First-principles data

| crystal | symmetry | system | functional | remark | result |
|---|---|---|---|---|---|
| antiperovskite Li3SeH | - | - | HSE06 | - | theoretical minimum direct energy gap 5.094 eV |
| NiAuAgIn | F-43m | - | LAK | doubtful: it includes the strain energy of another functional's geometry | heat of formation 0.1 eV/atom |
| Ni2CuAl | Pmmn | - | r²SCAN | - | theoretical density 7.661 g/cm^3; average nearest-neighbor distance 2.454 Å; unit-cell edge length a 4.082 Å; cell parameter along the b axis 5.324 Å; length of lattice vector c 4.147 Å; average Al-site bond length (12 nearest neighbors) 2.533 Å |
| Y2CuZn4Ga3 | P-4m2 | -2% (100) biaxial strain | HSE06 | doubtful | DOS within ~0.2 eV of E_F 0.279 states/eV per atom |
| FeGe2 (iron digermanide) | I4/mcm | - | PBEsol+DMFT | - | largest long-lived d-shell local moment in the paramagnetic state 0.928 μB; highest instantaneous on-site magnetic moment of the d electrons 1.895 μB; effective mass enhancement 2.595 |
| Ca3ZnO | Pm-3m | -2% biaxial strain in the (110) plane | HSE06 | - | DOS within ~0.2 eV of E_F 0.443 states/eV per atom; energy difference ΔE with respect to the unstrained lattice 5.156 meV/atom; average in-plane normal stress (+ tensile, − compressive) -2.030 GPa |
| CrRuP | Pnma | +2.4% (001) biaxial strain | HSE06 | - | theoretical bandgap 0.2 eV |
| In5AlP4Sb2 | Pm | - | PET-OMAD-S (machine-learned potential) | - | bulk elastic modulus 57 GPa |